First-principles data

r2SCAN run on Cu2WSe4 (I-42m) finished: mean mass of the heavier carrier = 2.11 mₑ
r2SCAN run on monoclinic LuSc(BO3)2 (P2/c, No. 13) finished: mean mass of the heavier carrier = 2.18 mₑ, ratio of the heavier carrier's mean mass to the lighter one's = 1.17
r2SCAN run on Na2O2 (P-62m) finished: mean mass of the heavier carrier = 3.54 mₑ, ratio of the heavier carrier's mean mass to the lighter one's = 4.78
r2SCAN+rVV10 run on monoclinic lithium tellurite (P21/c, No. 14) finished: mean mass of the heavier carrier = 2.11 mₑ, ratio of the heavier carrier's mean mass to the lighter one's = 1.22